r²SCAN+rVV10 gives P(NMe2)3 adsorbed on hydroxylated α-Al2O3(0001), with 15.3 bridging OH per nm² (molecular adsorption, coverage 0.73 nm⁻²) a minimum nonbonded P(ads)···H(surf) distance of 2.44 angstrom, a largest Δr(C–H) upon adsorption of -0.013 angstrom and a largest Δr(P–N) upon adsorption of -0.012 angstrom.